Calculated properties

| Formula | Space group | Case | Theory | Remark | Result |
|---|---|---|---|---|---|
| OsAl | #221 | vacancy-assisted copper migration, substitutional on the Al site, paired with V_Al | optB86b-vdW on r2SCAN geometries | not checked against measurements; an upper bound; a lower path may be missing; activation energies built on it missed their lab check | migration barrier in all three dimensions 3.12 eV; highest saddle-point energy for solute jumps, relative to the most stable solute–vacancy pair 1.21 eV |
| the gas-phase ligand exchange Rh(CH3)F5 + Al(CH3)3 → Rh(CH3)2F4 + Al(CH3)2F | - | - | ωB97X-D3(BJ) | a species has a lower, rearranged form; a species is a high-lying quartet, not what would really form | reacting Rh-F bond length in reactant 1 1.86 Å; MBO of the reacting Rh–F bond in reactant 1 0.84; Rh partial charge in the first reactant (Hirshfeld scheme) 0.90 e |